thermal ALD of Ru on Ru(0001) from Ru(CH3)Cp(CO)2, then O3, doses: 10 Pa for 2 s then 100 Pa for 10 s, with 5 s purges / a mean-field microkinetic model on optB88-vdW//rev-vdW-DF2 (worse than guessing on published processes) (remark: this model missed its lab check; the model has no sink for the precursor's carbon, so any that stays limits growth; no sign that the precursor is stable) / highest temperature of the ALD window (scanned from 50 to 400 °C): 400 °C
iridium thermal ALD on the Ir(211) surface by alternating IrF₆ and N₂H₄ pulses, doses: 10 Pa for 2 s then 100 Pa for 10 s, with 5 s purges / a mean-field microkinetic model on r²SCAN+rVV10//rev-vdW-DF2 (worse than guessing on published processes) (remark: this model missed its lab check; every site acts as a step edge in the model; the window has gaps; near this end, may be a numerical spike) / highest temperature of the ALD window (scanned from 50 to 400 °C): 300 °C
thermal atomic layer deposition of Rh on Rh(211) using [RhCl(PF₃)₂]2 and NH₃, doses: 10 Pa for 2 s then 100 Pa for 10 s, with 5 s purges / a mean-field microkinetic model on r²SCAN+rVV10//rev-vdW-DF2 (worse than guessing on published processes) (remark: this model missed its lab check; every site acts as a step edge in the model; the slab's lower magnetic state isn't used) / highest temperature of the ALD window (scanned from 50 to 400 °C): 400 °C
thermal ALD of RhSi on Si-terminated MnP-type RhSi(011) (b < a < c) using Rh(CH₂CHCH₂)(CO)₂ followed by SiH₄ and then H₂, doses: 10 Pa for 2 s then 100 Pa for 10 s then 100 Pa for 10 s, with 5 s purges / a mean-field microkinetic model on optB88-vdW//rev-vdW-DF2 (worse than guessing on published processes) (remark: this model missed its lab check; growth from the precursor alone may be false; the model has no sink for the precursor's carbon, so any that stays limits growth; no sign that the precursor is stable; a dose's limit may be the assumed depth at some temperatures) / highest temperature of the ALD window (scanned from 50 to 400 °C): 350 °C
thermal ALD of CoSi2 on Si-terminated CoSi2(111) from CoCl2, then SiH3Cl, doses: 10 Pa for 2 s then 100 Pa for 10 s, with 5 s purges / a mean-field microkinetic model on optB88-vdW//rev-vdW-DF2 (worse than guessing on published processes) (remark: this model missed its lab check; growth from the precursor alone may be false; some by-products' volatility is assumed; saturation is unsure, as dense layers rebuild the surface; a dose's limit may be the assumed depth at some temperatures) / highest temperature of the ALD window (scanned from 50 to 400 °C): 250 °C
thermal AB-cycle ALD of MoSi₂ (A = Mo(C₆H₆)₂, B = SiH₃Cl) on Si-terminated tetragonal MoSi₂(112), doses: 10 Pa for 2 s then 100 Pa for 10 s, with 5 s purges / a mean-field microkinetic model on rev-vdW-DF2 (worse than guessing on published processes) (remark: this model missed its lab check; the model has no sink for the precursor's carbon, so any that stays limits growth; no sign that the precursor is stable; some by-products' volatility is assumed; saturation is unsure, as dense layers rebuild the surface; rests on which adsorbates are assumed to crowd each other; the precursor may go on decomposing, so the real window may end far lower; the film may be impure) / highest temperature of the ALD window (scanned from 50 to 400 °C): 400 °C
Mo(allyl)Cp(CO)2/O₃/H₂ thermal ALD process for Mo on Mo(110), doses: 10 Pa for 2 s then 100 Pa for 10 s then 100 Pa for 10 s, with 5 s purges / a mean-field microkinetic model on optB88-vdW//rev-vdW-DF2 (worse than guessing on published processes) (remark: this model missed its lab check; the precursor already loosens a ligand as it lands; the model has no sink for the precursor's carbon, so any that stays limits growth; no sign that the precursor is stable; saturation is unsure, as dense layers rebuild the surface) / highest temperature of the ALD window (scanned from 50 to 400 °C): 400 °C
thermal ALD of RhAl on Al/Rh-terminated RhAl(110) using Rh(CH₂CHCH₂)(CO)₂, Al(CH₃)₂Cl and H₂ in sequence, doses: 10 Pa for 2 s then 100 Pa for 10 s then 100 Pa for 10 s, with 5 s purges / a mean-field microkinetic model on RPBE//rev-vdW-DF2 (worse than guessing on published processes) (remark: this model missed its lab check; the model has no sink for the precursor's carbon, so any that stays limits growth; no sign that the precursor is stable) / highest temperature of the ALD window (scanned from 50 to 400 °C): 400 °C